Calculated properties

Compound  Space group  Theory  Energy of formation [eV/atom]
LaAuCdAs2  P3m1  PET-OMAD-S (machine-learned potential)  -0.69
CaSc2CSn  P4/mmm  LAK  -0.59
CaAu4In2Sn  R-3m  PET-OMat-S (machine-learned potential)  -0.36
Ru2PtAl4  R-3m  r2SCAN  -0.70